Crystal, Space group, Functional, Remark, Sc4C2SSe–Sc4C2STe mixing energy (P-6m2 endmembers as reference) [meV/atom]
Sc8C4S2TeSe, Imm2, BEEF-vdW, doubtful: it includes the strain energy of another functional's geometry, 12.24